compound & case & functional & remark & d_avg of the bonds involved in the stretching mode [Å] \\
\hline
clean Si(111)-2×2 with adatoms & band of the Si-B stretch of BH3 bonded to Si (mixed with the motion of the slab's own bonds; one mode per cell) at the reacting site after the step B2H6(g) → BH3* + BH3(g) (at an adatom and the nearest rest atom (bare Si and bare Si)), computational cell 1.5 nm² in area & DFT-PBEsol & the product may have lower forms & 2.002 \\